DFT results

When InSe in C2/m is calculated with r²SCAN+rVV10, the G-modulus is 14 GPa and the elastic modulus is 36 GPa.

We ran r²SCAN on LaRu2Si2 in I4/mmm and found that its G-modulus is 79 GPa and its elastic modulus is 197 GPa.

We ran r²SCAN on ZnRu in R3̄m and found that its G-modulus is 52 GPa and its elastic modulus is 141 GPa.

When indium monotelluride in C2/m is calculated with r²SCAN+rVV10, the G-modulus is 12 GPa and the elastic modulus is 30 GPa.